formula & case & method & remark & result \\
\hline
isolated Ne⁰–Pt⁰ atom pair & lowest electronic state found, relative to the separated-atom limit & scalar-relativistic CCSD(T) & not checked against measurements; lacks spin-orbit coupling, which matters here & two-body interaction energy at 2.6 Å separation 0.113 eV; two-body interaction energy at 2.8 Å separation 0.049 eV \\
the reaction Ti(NH)Br* → Ti(HBr)N* on N/Ti-terminated TiN(100) & - & harmonic transition-state theory on optB88-vdW//rev-vdW-DF2 & the same calculation in rev-vdW-DF2 missed its lab check on barriers & log10(k1/s⁻¹), forward step, T = 200 °C -18.8; log10(k1/s⁻¹), forward step, T = 300 °C -13.2; log10(k1/s⁻¹), forward step, T = 400 °C -9.2; log10 of the reverse rate constant in s⁻¹ at 300 °C 12.1 \\
polar dissociation of an isolated CuCl(N₂) molecule to CuCl⁻ and N₂⁺ by electron impact & - & r2SCAN-D4//ωB97X-D3(BJ) & not checked against measurements & thermochemical threshold Eth(0 K) 15.45 eV \\
gas-phase reaction Mo(MeCp)(CO)2(NO) + Si(OH)(NH2)3 → Mo(OSi(NH2)3)(CO)2(NO) + MeCpH & second reactant: a molecular model of a silanol on nitride; surface modeled: silicon nitride; MeCpH: 1-methylcyclopentadiene & transition-state theory with Eckart tunneling on ωB97M-V//ωB97X-D3(BJ) & not checked against measurements; another of the model's groups binds in the highest saddle, which may lie too low; part of the path wasn't followed, so the barrier may be higher & common logarithm of the limiting high-pressure reaction probability per collision at 100 °C -17.6; common logarithm of the limiting high-pressure reaction probability per collision at 200 °C -15.6; common logarithm of the limiting high-pressure reaction probability per collision at 300 °C -14.3; common logarithm of the limiting high-pressure reaction probability per collision at 400 °C -13.3 \\